a rhombohedral AgScO2 (0001)/hexagonal BeO (10-10) stack, lattice match 2 was studied in r²SCAN+rVV10, where its work of separation equals 0.842 J/m², its shortest distance across equals 2.19 Å and its interface dipole equals 0.0784 eV.
a tetragonal AlGaAs2 (100) [zincblende (110)]/trigonal CaMg2As2 (10-11) stack was studied in r²SCAN+rVV10, where its work of separation equals 0.544 J/m², its shortest distance across equals 2.58 Å and its interface dipole equals 1.14 eV.
P21/m MoTe2(001) on Pm-3m Ca3BiN(110) was studied in r²SCAN+rVV10, where its shortest distance across equals 3.02 Å and its interface dipole equals 2.42 eV.
1L-WS2 on a Pb (111) electrode was studied in r²SCAN+rVV10 with HSE06 band edges (remark: this method failed a lab check: a barrier's change between two contacts, against spectra), where its electron barrier equals 0.415 eV and its hole barrier equals 1.65 eV.